DFT results

r2SCAN on HSE06 geometries run on antiferrodistortive strontium titanium oxide, Re_Ti center, charge +2, spin 1/2, about C1 symmetry, nucleus: Ti with 6 O at 1.89 to 2.01 Å, 3.95 Å from the atom with the most spin (remark: hardly checked against measurements for such a metal; some of the distortion may be the host's own; in a test radical the isotropic part was over 25% off the all-electron value) finished: isotropic hyperfine parameter a for ⁴⁷Ti = 1.09 MHz, axial component of the ⁴⁷Ti hyperfine tensor, (A∥ − a_iso)/2 = 0.39 MHz
DFT-HSE06 run on anatase (titania), Ni_Ti center, charge +1, spin 1/2, about Cs symmetry, nucleus: Ti with 6 O at 1.87 to 2.39 Å, 2.39 Å from the atom with the most spin (remark: hardly checked against measurements for such a metal; a lower, rearranged state exists) finished: isotropic hyperfine parameter a for ⁴⁷Ti = 1.28 MHz, axial component of the ⁴⁷Ti hyperfine tensor, (A∥ − a_iso)/2 = 0.02 MHz
DD-PBE0 on HSE06 geometries run on monoclinic HfO2 (space group P21/c), Ba on Hf's site next to Ti on Hf's site, charge -3, spin 1/2, about C1 symmetry, nucleus: Ti with 6 O at 1.83 to 2.24 Å, part of the defect and with the most spin (remark: transition-metal guests' couplings missed their lab check; much of the isotropic part may be the PAW potential's error; the orbital term is left out, and may be large) finished: isotropic hyperfine parameter a for ⁴⁷Ti = 48.2 MHz
DD-PBE0 on HSE06 geometries run on hafnon (hafnium orthosilicate), Al_Si–Ti_Hf complex, charge +1, spin 1, about C1 symmetry, nucleus: Ti with 8 O at 1.94 to 2.35 Å, part of the defect, 4.49 Å from the atom with the most spin (remark: transition-metal guests' couplings missed their lab check; much of the isotropic part may be the PAW potential's error; the orbital term is left out, and may be large) finished: isotropic hyperfine parameter a for ⁴⁷Ti = 2.00 MHz